At the HSE06 ΔSCF level, a Si atom (bonded to 4 C at 1.87 to 1.92 Å; 2.9 Å from the defect's centre; 3.2 Å into the 4H-SiC from the interface at the Si face (0001) of 4H-SiC) at a regular C-C bond with added O (charge 0; 0.5 Å into the 4H-SiC from the interface at the Si face (0001) of 4H-SiC) in a stack of model 4 of SiO2 on polar 4H-SiC surfaces (remark: atoms' shifts narrowly missed their lab check; one small model of the interface; a bond of the stack has broken; the named bond stays whole, and another breaks; the frozen core made Si's shifts 12% too large in test molecules) shows a Si 2p CLS vs. the mean BE inside defect-free 4H-SiC of 0.01 eV.